First-principles data

## RuPd2NiGe2 (space group P42/nmc), (001) surface, 19.1 Å film
DFT (LDA) results
electron work function: 4.97 eV

## Pu (plutonium) (space group Fddd, #70), (100)-oriented surface, 9.6 Å thick
r2SCAN+SOC results
electron work function: 3.16 eV

## Sc2BiO2 (101) (space group I4/mmm, #139), 10.5 Å thick
HSE12 results
remark: doubtful
electron work function: 2.56 eV

## Ni4Au2Sn7, (001)-oriented film, thickness ≈ 8 Å, indices referred to the ordered cell, In substituted for the outermost Sn
HSEsol results
electron work function: 4.62 eV

## Pt4Ni4Ga, (100) film, about 8 Å thick (on the ordered crystal's own axes), with Au for the outermost Ni
MS1 results
electron work function: 5.13 eV

## SrNi2Ga2 (001) (space group Fddd, #70), 9.4 Å thick
hybrid DFT (HSE06) results
electron work function: 3.32 eV

## Li2ZnSi (space group F-43m), (110) surface, 8.5 Å film
PBEsol+D3(BJ) results
electron work function: 3.16 eV

## WCr, (001)-oriented film, slab thickness ca. 13 Å, Miller indices {110} in the underlying cubic lattice, Mn substitution at the outermost Cr positions
DFT (r2SCAN) results
remark: doubtful
electron work function: 4.71 eV

## MgY2Se3, (001) film, about 9 Å thick (on the ordered crystal's own axes), with Sc for the outermost Y
hybrid DFT (HSE06) results
electron work function: 2.17 eV

## ScNiSn (space group F-43m), (110) surface, 10.8 Å film
DFT (PBEsol) results
electron work function: 3.92 eV

## SrCo2PAs (100) (space group I4mm, #107), 5.7 Å thick
DFT (PBEsol) results
electron work function: 3.94 eV

## TiTe4 (110) (space group P4/mcc, #124), 13.7 Å thick
DFT (r2SCAN) results
electron work function: 4.48 eV

## BaIn (010) (space group Cmcm, #63), 12.4 Å thick
DFT (PBEsol) results
electron work function: 2.16 eV

## tetragonal triuranium silicide (101), 7.3 Å thick
DFT (PBEsol) results
electron work function: 3.43 eV

## Mg2Zr2Zn, (001)-oriented film, thickness ≈ 10 Å, indices referred to the ordered cell, In substituted for the outermost Mg
optB88-vdW results
electron work function: 4.30 eV

## Ni2AuCuSn4 (10-10) (space group P-3m1, #164), 7.0 Å thick
GAM results
electron work function: 3.95 eV

## CaLa2Ni4Ga2 (001) (space group C2/m, #12), 8.0 Å thick
hybrid DFT (HSE06) results
electron work function: 2.43 eV

## TaNbAgS4 (space group P3m1), sheet, 2 layers
r2SCAN+D3(BJ) results
remark: doubtful
electron work function: 5.96 eV

## Mg4RhNi (space group P4/mmm), (110) surface, 6.6 Å film
hybrid DFT (HSE06) results
electron work function: 3.83 eV

## Ti3RhZn2 (110) (space group P4mm, #99), 6.6 Å thick
DFT (PBEsol) results
electron work function: 4.51 eV

## Mg2Ga (10-10) (space group R32, #155), 6.2 Å thick
AM05 results
electron work function: 3.11 eV

## NbCoAl (100) (space group Pnma, #62), 12.1 Å thick
r2SCAN+rVV10 results
electron work function: 4.35 eV

## MnFe2PdNi2, (110)-oriented film, ~7 Å thick, outermost Mn replaced by Pt
DFT (r2SCAN) results
electron work function: 4.71 eV

## CaAl4 (100) (space group I4/mmm, #139), 10.7 Å thick
PBEsol+D3 results
electron work function: 3.85 eV